{"compound": "wurtzite ZnO", "space_group": "P63mc", "system": "Cu on Zn's site next to F on O's site, charge +1, spin 1/2, about Cs symmetry, nucleus: Zn with 4 O at 1.96 to 2.01 Å, 3.15 Å from the atom with the most spin, mean of 2 alike", "method": "r2SCAN on HSE06 geometries", "quadrupole coupling constant of ⁶⁷Zn [MHz]": 8.25, "spin density integrated over the atom's Voronoi cell [electrons]": 0.007}